{"formula": "the reaction Hf(CH3)2(Cp)* → Hf(CH3)(Cp)* + CH3* on Si-terminated HfSi(210) (axes b < c < a)", "xc": "optB88-vdW//rev-vdW-DF2", "remark": "the same calculation in rev-vdW-DF2 missed its lab check", "ETS − EIS, with the adsorbed reactant as initial state [eV]": 0.81}
{"formula": "*Zn(C2H5)2Cl → *Zn(C2H5)2 + *Cl over Ru(0001)", "xc": "RPBE//rev-vdW-DF2", "remark": "a reactant or product has no intact minimum; further bonds break past the saddle", "ETS − EIS, with the adsorbed reactant as initial state [eV]": 0.10}
{"formula": "the reaction Al(N(CH3)2)(CH3)* → Al(CH3)* + N(CH3)2* on Al-terminated Al3Ti(110)", "xc": "rev-vdW-DF2", "remark": "this method missed its lab check", "ETS − EIS, with the adsorbed reactant as initial state [eV]": 0.78}
{"formula": "splitting of adsorbed CH3NH into adsorbed CH3N and one hydrogen adatom on the silicon-terminated (210) face of TiSi (axis lengths b < c < a)", "xc": "optB88-vdW//rev-vdW-DF2", "remark": "the same calculation in rev-vdW-DF2 missed its lab check", "ETS − EIS, with the adsorbed reactant as initial state [eV]": 0.81}
{"formula": "the reaction Mo(CH2CHCH2)(CO)* → Mo(CO)* + CH2CHCH2* on Mo(111)", "xc": "r2SCAN+rVV10//rev-vdW-DF2", "remark": "the same calculation in rev-vdW-DF2 missed its lab check; the saddle has no imaginary mode on a rigid slab; DFT didn't follow the whole path", "ETS − EIS, with the adsorbed reactant as initial state [eV]": 0.66}
{"formula": "the reaction cyclo[CCCHCHCH]* → CHCHCHCC* on Al-terminated Al3Ta(110)", "xc": "r2SCAN+rVV10//rev-vdW-DF2", "remark": "the same calculation in rev-vdW-DF2 missed its lab check", "ETS − EIS, with the adsorbed reactant as initial state [eV]": 1.57}
{"formula": "the reaction SiH2CH3* → SiHCH3* + H* on Si-terminated NiSi2(111)", "xc": "optB88-vdW//rev-vdW-DF2", "remark": "the same calculation in rev-vdW-DF2 missed its lab check", "ETS − EIS, with the adsorbed reactant as initial state [eV]": 0.86}
{"formula": "TiSi2(111) surface reaction Si3H8* → SiH3SiH2SiH2* + H* (C54 structure, Si-terminated slab, 10.3 at./nm² of preadsorbed Cl)", "case": "surface cell area 1.36 nm²", "xc": "r2SCAN+rVV10//rev-vdW-DF2", "remark": "the same calculation in rev-vdW-DF2 missed its lab check on clean surfaces' barriers; the surface itself rearranges; the layer rearranges into a lower form than its reference; an adsorbed state may be short-lived; it may split as it lands; the layer has a lower arrangement that the search missed; counts from the reactant's rearranged layer; the top may be too high, as its layer is in a higher form than the reactant's; may include a further rebuilding of the surface", "ETS − EIS, with the adsorbed reactant as initial state [eV]": 2.17}
{"formula": "reaction SiCl2N(C(CH3)(NCH3))(CH3)* → Me-amd* + SiCl2* on Ni/Si-terminated NiSi(010) (axes b < a < c)", "case": "Me-amd: N,N'-dimethylacetamidinate", "xc": "rev-vdW-DF2", "remark": "this method missed its lab check", "ETS − EIS, with the adsorbed reactant as initial state [eV]": 0.39}
{"formula": "reaction ring-C6* → chain-C6* on Al-terminated θ-CuAl2(001)", "case": "chain-C6: a chain of bare carbon atoms, ring-C6: a ring of bare carbon atoms", "xc": "r2SCAN+rVV10//rev-vdW-DF2", "remark": "the same calculation in rev-vdW-DF2 missed its lab check; the surface itself rearranges", "ETS − EIS, with the adsorbed reactant as initial state [eV]": 1.27}
{"formula": "reaction Mo(N(CH3)2)N* → MoN* + N(CH3)2* on Mo/N-terminated β-Mo2N(001)", "xc": "RPBE//rev-vdW-DF2", "ETS − EIS, with the adsorbed reactant as initial state [eV]": 1.42}
{"formula": "reaction RuO* → Ru* + O* on Ru/Si-terminated CsCl-type RuSi(110)", "xc": "RPBE//rev-vdW-DF2", "ETS − EIS, with the adsorbed reactant as initial state [eV]": 0.95}
{"formula": "the reaction Ir(CH2CHCHCH2)* → Ir(CH2CHCCH2)* + H* on Ir(211)", "xc": "r2SCAN+rVV10//rev-vdW-DF2", "remark": "the same calculation in rev-vdW-DF2 missed its lab check", "ETS − EIS, with the adsorbed reactant as initial state [eV]": 0.71}
{"formula": "loss of one I atom from adsorbed SiIOCH3 to the surface, forming SiOCH3* and I*, on Si-terminated NbSi2(10-12)", "xc": "rev-vdW-DF2", "remark": "this method missed its lab check; the surface itself rearranges", "ETS − EIS, with the adsorbed reactant as initial state [eV]": 0.13}
{"formula": "*RhH(PF3)2 → *Rh(PF3)2 + *H over Rh(111)", "xc": "r2SCAN+rVV10//rev-vdW-DF2", "remark": "the same calculation in rev-vdW-DF2 missed its lab check; a bond is so stretched that an adsorbate may be little more than its pieces; a ligand is bound by another atom than usual; the slab's lower magnetic state isn't used", "ETS − EIS, with the adsorbed reactant as initial state [eV]": 0.25}
{"formula": "CCCCC(a) → CCCC(a) + C(a), RhAl(110), Al/Rh termination", "xc": "r2SCAN+rVV10//rev-vdW-DF2", "remark": "the same calculation in rev-vdW-DF2 missed its lab check", "ETS − EIS, with the adsorbed reactant as initial state [eV]": 2.09}